{"formula": "3R-AgRhO2", "case": "Sr substitutional on Ag", "xc": "r2SCAN with HSE06 band edges", "remark": "further charges may be stable", "transition level above valence band (+1/0) [eV]": 2.06, "transition level below conduction band (+1/0) [eV]": 0.04}
{"formula": "CaYCuTeSe2", "sg": "No. 63", "case": "Cr substitutional on Cu", "xc": "DFT-HSE06", "transition level above valence band (+1/0) [eV]": 0.29, "transition level below conduction band (+1/0) [eV]": 1.17}
{"formula": "ordered GeTe0.5Se0.5", "sg": "No. 6", "case": "interstitial H atom", "xc": "DFT-HSE06", "transition level above valence band (0/-1) [eV]": 0.00, "transition level below conduction band (0/-1) [eV]": 0.20}
{"formula": "Y2MgSe4 spinel", "case": "Se vacancy", "xc": "DFT-HSE06", "remark": "further charges may be stable", "transition level above valence band (+2/+1) [eV]": 1.96, "transition level below conduction band (+2/+1) [eV]": 0.21, "transition level above valence band (+1/0) [eV]": 2.10, "transition level below conduction band (+1/0) [eV]": 0.06}
{"formula": "Ag2HgGeSe3S", "sg": "No. 8", "case": "Se vacancy, 2a position with (x, y, z) = (0.68, 0, 0.22)", "xc": "DD-RSH-CAM", "remark": "further charges may be stable", "transition level above valence band (+2/0) [eV]": 0.58, "transition level below conduction band (+2/0) [eV]": 0.48}
{"formula": "monoclinic hafnium oxide", "case": "complex formed by a Mg substitutional on Hf and a Mg substitutional on Hf", "xc": "DFT-r2SCAN", "remark": "Mg_Hf–Mg_Hf(-4) may not be converged", "transition level above valence band (-2/-4) [eV]": 1.14}
{"formula": "ordered CdTe0.5Se0.5", "sg": "No. 115", "case": "F substitutional on Te", "xc": "r2SCAN+rVV10 with HSE06 band edges", "transition level above valence band (+1/-1) [eV]": 1.11, "transition level below conduction band (+1/-1) [eV]": 0.24}
{"formula": "YBO2Se", "sg": "No. 36", "case": "Be substitutional on B", "xc": "r2SCAN with HSE06 band edges", "transition level above valence band (0/-1) [eV]": 0.12, "transition level below conduction band (0/-1) [eV]": 3.16}
{"formula": "C17H15N3O4S", "sg": "No. 2", "case": "F substitutional on O, site multiplicity 2, Wyckoff letter i, coordinates 0.48, 0.56, 0.74", "xc": "DFT-HSE06", "transition level above valence band (+1/0) [eV]": 0.34, "transition level below conduction band (+1/0) [eV]": 2.59, "transition level above valence band (0/-1) [eV]": 2.65, "transition level below conduction band (0/-1) [eV]": 0.29}
{"formula": "lithium cyanamide", "sg": "No. 139", "case": "Ca substitutional on Li", "xc": "DD-RSH-CAM", "transition level above valence band (+1/0) [eV]": 5.53, "transition level below conduction band (+1/0) [eV]": 1.37, "transition level above valence band (0/-1) [eV]": 5.84, "transition level below conduction band (0/-1) [eV]": 1.06}
{"formula": "beta-magnesium pyrophosphate", "sg": "No. 12", "case": "Li substitutional on Mg", "xc": "DD-RSH-CAM", "remark": "further charges may be stable", "transition level above valence band (0/-1) [eV]": 2.75, "transition level below conduction band (0/-1) [eV]": 7.36}
{"formula": "Ba2WO5", "sg": "No. 62", "case": "Ba vacancy, 4c (0.02, 0.25, 0.21)", "xc": "DFT-HSE06", "transition level above valence band (0/-2) [eV]": 1.13, "transition level below conduction band (0/-2) [eV]": 3.18}
{"formula": "ordered Sr0.5Ca0.5Se", "sg": "No. 129", "case": "Br substitutional on Se, 2c (0.25, 0.25, 0.38)", "xc": "DFT-HSE06", "remark": "further charges may be stable", "transition level above valence band (+1/0) [eV]": 2.95, "transition level below conduction band (+1/0) [eV]": 0.04}
{"formula": "orthorhombic CaZrO3", "sg": "Pnma", "case": "F on O's site, site 8d at 0.2 0.56 0.7", "xc": "DFT-HSE06", "remark": "further charges may be stable", "transition level above valence band (+1/0) [eV]": 5.66, "transition level below conduction band (+1/0) [eV]": 0.00}
{"formula": "KAsF6", "sg": "R-3m", "case": "Si on As's site", "xc": "DFT-HSE06", "remark": "further charges may be stable", "transition level above valence band (0/-1) [eV]": 2.15, "transition level below conduction band (0/-1) [eV]": 5.81}
{"formula": "MgTa2Ir3Sb3", "sg": "No. 9", "case": "interstitial H atom", "xc": "DFT-HSE06", "transition level above valence band (+1/-1) [eV]": 1.03, "transition level below conduction band (+1/-1) [eV]": 0.49}
{"formula": "YPSe3S", "sg": "P-1", "case": "F on S's site", "xc": "r2SCAN+rVV10 with HSE06 band edges", "transition level above valence band (0/-1) [eV]": 1.18, "transition level below conduction band (0/-1) [eV]": 0.97}
{"formula": "Mg2B24C", "sg": "P-4n2", "case": "P on C's site", "xc": "r2SCAN with HSE06 band edges", "transition level above valence band (+1/0) [eV]": 3.33, "transition level below conduction band (+1/0) [eV]": 0.06}
{"formula": "Cu2HgSnTe2Se2", "sg": "No. 5", "case": "Hg vacancy", "xc": "r2SCAN+rVV10 with HSE06 band edges", "transition level above valence band (0/-1) [eV]": 0.04, "transition level below conduction band (0/-1) [eV]": 0.33, "transition level above valence band (-1/-2) [eV]": 0.17, "transition level below conduction band (-1/-2) [eV]": 0.20}
{"formula": "ZnInGaO4", "sg": "R3m", "case": "Mg on In's site", "xc": "r2SCAN with HSE06 band edges", "transition level above valence band (0/-1) [eV]": 0.60, "transition level below conduction band (0/-1) [eV]": 2.40}
{"formula": "matlockite-type bismuth oxychloride", "case": "Sn substitutional on Bi", "xc": "DFT-HSE06", "transition level above valence band (+1/-1) [eV]": 2.08, "transition level below conduction band (+1/-1) [eV]": 1.50}
{"formula": "krieselite (Al2GeO4F2)", "case": "O vacancy, 4c (0.03, 0.25, 0.28)", "xc": "DFT-HSE06", "remark": "further charges may be stable", "transition level above valence band (+2/0) [eV]": 2.52, "transition level below conduction band (+2/0) [eV]": 3.94}
{"formula": "Ca5Si2N6", "sg": "No. 12", "case": "Li substitutional on Ca, Wyckoff position 4h (0, 0.24, 0.5)", "xc": "r2SCAN with HSE06 band edges", "remark": "further charges may be stable", "transition level above valence band (0/-1) [eV]": 0.55, "transition level below conduction band (0/-1) [eV]": 3.17}
{"formula": "Zn3BeSe4", "sg": "No. 215", "case": "interstitial H atom", "xc": "DD-RSH-CAM", "transition level above valence band (+1/-1) [eV]": 1.92, "transition level below conduction band (+1/-1) [eV]": 1.68}
{"formula": "BiSb3Te6", "sg": "No. 160", "case": "Te vacancy, 3a position with (x, y, z) = (0, 0, 0.91)", "xc": "DFT-HSE06", "remark": "further charges may be stable", "transition level above valence band (+2/0) [eV]": 0.42, "transition level below conduction band (+2/0) [eV]": 0.11}
{"formula": "monoclinic gallium oxide", "case": "interstitial Co atom", "xc": "DD-RSH-CAM", "remark": "further charges may be stable", "transition level above valence band (+3/+2) [eV]": 2.20, "transition level below conduction band (+3/+2) [eV]": 3.53, "transition level above valence band (+2/+1) [eV]": 5.18, "transition level below conduction band (+2/+1) [eV]": 0.55}
{"formula": "Y4Hf3O12", "sg": "No. 2", "case": "Y vacancy, site multiplicity 2, Wyckoff letter i, coordinates 0.11, 0.13, 0.4", "xc": "r2SCAN with HSE06 band edges", "transition level above valence band (+1/0) [eV]": 1.19, "transition level below conduction band (+1/0) [eV]": 4.93, "transition level above valence band (-2/-3) [eV]": 1.87, "transition level below conduction band (-2/-3) [eV]": 4.25}
{"formula": "tellurium", "sg": "No. 148", "case": "interstitial Li atom", "xc": "r2SCAN+rVV10 with HSE06 band edges", "transition level above valence band (+1/0) [eV]": 0.89, "transition level below conduction band (+1/0) [eV]": 0.00}
{"formula": "A-type lanthanum oxide", "case": "complex formed by a La vacancy and a Sr substitutional on La", "xc": "DFT-r2SCAN", "remark": "the host may rearrange around Sr_La–v_La(-2)", "transition level above valence band (-2/-4) [eV]": 0.94}
{"formula": "rock-salt magnesium oxide", "case": "interstitial Co atom", "xc": "DFT-HSE06", "transition level above valence band (0/-1) [eV]": 6.44, "transition level below conduction band (0/-1) [eV]": 0.10}
{"formula": "RbYO2", "sg": "No. 166", "case": "O vacancy", "xc": "DD-RSH-CAM", "remark": "further charges may be stable", "transition level above valence band (+2/+1) [eV]": 3.72, "transition level below conduction band (+2/+1) [eV]": 3.08, "transition level above valence band (+1/0) [eV]": 5.26, "transition level below conduction band (+1/0) [eV]": 1.55}
{"formula": "antifluorite magnesium stannide", "sg": "No. 225", "case": "Li substitutional on Mg", "xc": "DFT-HSE06", "transition level above valence band (0/-1) [eV]": 0.01, "transition level below conduction band (0/-1) [eV]": 0.18}